Task: estimate the r2SCAN molecular dynamics result for one impact of a neutral 50 eV Ar atom on (111) face of silicon with one chlorine atom bonded to each outermost atom (incident along the normal, aimed at a point 0.1 Å from the highest Si atom, on a line that passes 0.10 Å from Cl 2.1 Å above the top and 0.10 Å from Si at the top, slab at 0 K) (remark: one trajectory, not a mean).
Answer: shortest distance reached between the projectile and any chlorine atom 1.34 Å, shortest distance reached between the projectile and any silicon atom 3.12 Å, maximum recoil energy of any Si target atom 37.87 eV and maximum recoil energy of any Cl target atom 26.50 eV